Q: What does PBEsol against the same mixture give for cubic perovskite PbMoO3 (Pm-3m) (compare: mixture)?
A: The energy above the competing phase assemblage at the GGA-PBEsol level is 106 meV atom⁻¹.